Computed values

ωB97X-D3(BJ) run on gas-phase protolysis Co(acac)2 + H2O2 → Co(acac)(OOH) + Hacac, Hacac: acetylacetone (enol), acac: acetylacetonate finished: r(Co–O) of the reacting bond in the first reactant = 1.95 angstrom, Mayer bond order (MBO) of the reactive Co–O bond in the first reactant = 0.97, first reactant's Hirshfeld charge on cobalt = 0.43 e, bond distance d(H–O) (reactant 2, reacting bond) = 0.97 angstrom, Mayer bond order of the reacting H-O bond in the second reactant = 0.98